DFT results

Within DFT-PBEsol, PdPtFe2 (Cmmm, orthorhombic) is found to have a largest Fe–ligand distance in the first coordination shell of 2.682 Å. TiSi2O6 (C2) (-0.5% biaxial strain in the (100) plane) was studied in DFT-r2SCAN, where its harmonic average of the effective mass of holes over crystal directions equals 2.748 m0.